[r²SCAN] zinc tin oxide Zn2Sn3O8 in C2/m: mean distance from Zn to its 5 nearest neighbours = 2.114 Å